Calculated properties

strained Si0.75Ge0.25(001)-(2×1):H, lattice-matched in plane to Si (−1.0%), with the reaction site excluded from the H coverage, reaction Cl* + H* → HCl(g) (recombinative desorption) at neighbouring atoms of two dimers in one row (Si-Cl and Si-H), 2.36 nm² supercell
functional: r²SCAN+rVV10
remark: not checked against measurements; one random arrangement of the alloy
reaction energy to the separated products: 3.20 eV

rutile TiO2 with 2 Ti replaced by Sc and 1 oxygen vacancy in a supercell of 8 formula units, -2% biaxially strained (110) film, most stable arrangement identified, orthorhombic Imm2, axes as in ideal rutile, taking a ≤ b
functional: PBEsol
remark: not checked against measurements; for one orientation of the dopants
a: 4.662 Å
unit-cell dimension b: 4.662 Å
c lattice parameter: 2.984 Å
cell volume per formula unit: 32.25 Å³
largest cell-angle deviation Δθ_max from 90°: 6.2 deg

F-terminated m-HfO2(-111) (18.3 F nm⁻²), C atom (bonded to H and 2 C) of intact adsorbed hexafluoroacetylacetone (enol), surface coverage 0.76 nm⁻²
functional: r²SCAN+rVV10
remark: the surface is metastable, as it has a lower form; a bond of the surface opens
bond length d(C-H): 1.08 Å
length of the shortest carbon–carbon bond: 1.37 Å
maximum C–C bond length: 1.41 Å
z coordinate relative to the highest non-hydrogen atom of the slab without adsorbate: 2.2 Å

amorphous In-Ga-Zn oxide (In:Ga:Zn = 3:1:2), O atom (bonded to 3 In; 2.94 Å from the defect) at interstitial H (charge +1; as a hydroxyl; nearest metals In at 2.6 Å, In at 2.7 Å, Ga at 2.9 Å, In at 3.0 Å and Ga at 3.1 Å)
functional: r²SCAN
remark: such values missed their lab check; a learned potential made the glass
NQCC C_Q for ¹⁷O: 4.43 MHz
asymmetry parameter of the nuclear quadrupole interaction: 0.73